polar Pca2₁ Hf0.5Zr0.5O2 containing Y on 6.25% of cation sites together with compensating O-site vacancies on 1.56% of O sites, in-plane cell vectors of the polar phase's (111) plane scaled by -1% biaxial strain, own orientation of lowest energy, one special quasi-random Hf15Zr15Y2O63 cell | r²SCAN+rVV10 | average Bader charge per Y atom: 2.23 e | average Bader charge per Hf atom: 2.73 e | average Bader charge per Zr atom: 2.69 e | average Bader charge per O atom: -1.36 e